LAK on r2SCAN geometries gives a Zn atom (neighbours O at 1.96, 1.96, 2.08 and 2.20 Å; H at 1.75 Å; nearest metal Ga at 2.84 Å; 1.75 Å from the defect) at an O vacancy holding two H (charge +1; as two H on metals; the missing O was bonded to 1 Ga and 2 Zn; nearest metals Zn at 1.7 Å, Zn at 2.6 Å, Ga at 3.5 Å, Zn at 3.5 Å and Zn at 3.5 Å) in amorphous InGaZnO₄ (remark: a learned potential made the glass; the isotropic part lacks core polarization; this form is never the stable one in HSE06) an A_iso(⁶⁷Zn) of 26.9 MHz, a smallest-magnitude ⁶⁷Zn A-tensor principal component of 13.2 MHz, a zinc-67 principal hyperfine parameter A of intermediate magnitude of 24.8 MHz and a principal ⁶⁷Zn HFCC (largest in magnitude) of 42.7 MHz.
RPBE//rev-vdW-DF2 gives an adlayer of vtms on Cu(111) (0.9 nm² cell, vtms: vinyltrimethylsilane, SiC5H12) (remark: not checked against measurements; at best metastable in rev-vdW-DF2) a ΔE_ads per adsorbate (mean, 3.3 nm^-2, negative = exothermic) of 1.34 eV.
PBEsol on HSE06 geometries gives a vacancy of C next to a vacancy of Si in 3C-SiC (F-43m) (3C polytype, charge 0, spin 1, about C3v symmetry, nucleus: C with 4 Si at 1.88 to 1.91 Å, 2.98 Å from the atom with the most spin, mean of 3 alike) a ¹³C isotropic hyperfine parameter a_iso of 5.14 MHz, an axial component b of the carbon-13 hyperfine tensor (A∥ = a + 2b) of 1.51 MHz and a ∫(ρ↑ − ρ↓) dV over the atom's Voronoi cell of 0.028 electrons.
r2SCAN gives a free-standing 1.82 nm thick (110) film of WSi2 (I4/mmm) (8 atomic layers, 300 K, current along [1-1-1], by projection on atomic spheres) a fraction of the ballistic conductance carried by layer 1 from the top (W/Si) of 28.1 %, a fraction of the ballistic conductance carried by layer 2 from the top (W/Si) of 8.8 %, a fraction of the ballistic conductance carried by layer 3 from the top (W/Si) of 7.0 % and a fraction of the ballistic conductance carried by layer 4 from the top (W/Si) of 6.1 %.
ωB97X-D3(BJ) predicts that gaseous Si(nPr)⁻ (triplet, anion of: propylsilicon) has a distance from the silicon centre to a ligand carbon atom of 1.976 Å.
RPBE//rev-vdW-DF2 predicts that CCHCHCHCCCH₂CO* dissociation into CH₂CCCHCHCHC* and CO* on Rh(211) has a forward activation barrier from the adsorbed reactant of 0.12 eV.
r2SCAN gives an O atom (bonded to 3 In; 3.12 Å from the defect) at an O vacancy holding two H (charge +2; as one H on metal and a hydroxyl; the missing O was bonded to 4 In; nearest metals In at 2.0 Å, In at 2.3 Å, In at 2.4 Å, In at 2.7 Å and In at 3.6 Å) in a-In–Ga–Zn–O with cation ratio In:Ga:Zn = 2:1:1 (remark: not checked against measurements; a learned potential made the glass; without the cell's charged background, about 0.2 eV higher per unit of positive charge; with the core hole its sign may differ) an initial-state contribution to the O 1s binding energy shift from the average over O atoms in the defect-free film of -0.23 eV and an initial-state ΔBE(O 1s) vs. the same atom without the defect of 0.13 eV.
r2SCAN+rVV10 predicts that Mo(NtBu)2(NMe2)2 adsorbed on amorphous SiO2 with 4.1 Si-CH3 per nm² (molecularly adsorbed at 0.34 per nm²) (remark: one small patch, and a learned potential made the glass) has a deformation energy of the surface of 0.02 eV, a distortion energy of the adsorbate, E_dist,ads of 0.03 eV, an interaction energy between the distorted adsorbate and distorted surface of -0.89 eV and a nonlocal correlation contribution to the adsorption energy (dispersion) of -0.64 eV.
a collision-limit estimate on PBE0-D3(BJ) gives the gas-phase reaction PCl2(NMe2) → PCl2 + NMe2 (remark: not checked against measurements) a log10 of the upper-bound first-order rate constant (s⁻¹) in the high-pressure limit at 200 °C of -12.5, a log10 of the upper-bound first-order rate constant (s⁻¹) in the high-pressure limit at 300 °C of -7.0 and a log10 of the upper-bound first-order rate constant (s⁻¹) in the high-pressure limit at 400 °C of -3.1.
RPBE//rev-vdW-DF2 gives the decomposition of adsorbed Ru(cyclo[C(CH₂CH₂)CHCHCHCHCH])(1,3-cyclohexadiene) to adsorbed Ru(1,3-cyclohexadiene) and adsorbed cyclo[C(CH₂CH₂)CHCHCHCHCH] on the (101̄5) surface of ruthenium (chd: 1,3-cyclohexadiene) (remark: a bond is so stretched that an adsorbate may be little more than its pieces; no saddle, and the path may rise further; the top lies below the separated reactants or products) a forward barrier on the proposed reaction coordinate, measured from the adsorbed reactant of -0.04 eV.
HSE06 ΔSCF on r2SCAN+rVV10 geometries predicts that a surface Hf atom (bonded to 5 F and 3 O; 2.1 Å below the adsorbate-free surface's top heavy atom) beside reacted HfI4 (split into HfI3 (on F) and I (on Hf)) on fluorinated monoclinic HfO2(-111), with 18.3 F per nm² (coverage 0.76 per nm²) (remark: its lab check passed, but had no case like this; the surface is metastable, as it has a lower form; its calibration, in a metal, may not carry over; other products may be lower; less sure for a transition metal in a compound) has an E_B(Hf 4f7/2) (adsorbate-free surface E_vac = 0, calibrated to one experimental line) of 24.34 eV.
rev-vdW-DF2//r2SCAN+rVV10 gives the reaction N-H* + MoCl5 → N-MoCl4* + HCl on non-crystalline Si₃N₄ with areal densities of 4.3 F and 4.3 NH per square nanometre (1.16 nm² surface unit cell) (remark: not checked against measurements; its edge-sharing tetrahedra may be unusually reactive; one patch of a glass that a learned potential made; the slab has a lower form) a reaction energy to the adsorbed products, relative to the separated reactants of -0.74 eV, a reaction energy between isolated reactants and isolated products of -0.35 eV and a product desorption energy of 0.39 eV.
r2SCAN+rVV10 gives (La, Ta) co-doped monoclinic ZrO₂ (P21/c) with 12.5% La and 12.5% Ta on the cation sites (zero stress, one Zr₂₄La₄Ta₄O₆₄ special quasirandom structure (SQS)) (remark: not checked against measurements) a Hill-averaged bulk modulus of 132 GPa and a modulus of rigidity (Hill average) of 81 GPa.
r2SCAN+rVV10 + harmonic transition-state theory on rescaled rev-vdW-DF2 geometries and vibrations gives C in-diffusion at Si-terminated CoSi₂(111) (carbon at 2.0 atoms per nm², moving from its lowest energy minimum at depths up to 2.58 Å to its lowest at depths of 2.58 to 5.16 Å) (remark: not checked against measurements; the thin clean slab is slightly more stable with its upper planes slid; the saddle leads to a state with a displaced host atom) a base-10 logarithm of the rate constant in s⁻¹ at 200 °C of -5.5, a base-10 logarithm of the rate constant in s⁻¹ at 300 °C of -2.3 and a base-10 logarithm of the rate constant in s⁻¹ at 400 °C of 0.0.
HSE06 on r2SCAN geometries gives interstitial N at the 30° Shockley partial in Ge (Fd-3m) (Burgers vector 1/6⟨112⟩, line along ⟨110⟩, glide plane (111), core structure: glide set, with its core atoms paired along the line, one defect per 16.1 Å of line) (remark: the same calculation in r2SCAN missed its lab check in Si; an electronic state is unsure) a dislocation binding energy of the defect with charge -1, positive if attractive of 1.65 eV.
r2SCAN-D4/SMD//B3LYP-D4 with no outer waters gives the aqueous conversion of [RuF5(H2O)]²⁻ (octahedral, doublet) to [RuF5]²⁻ (square pyramidal, quartet) (balanced by liquid water) (remark: not checked against measurements) a standard Gibbs energy difference (products − reactants) at 25 °C of 22.3 kJ/mol.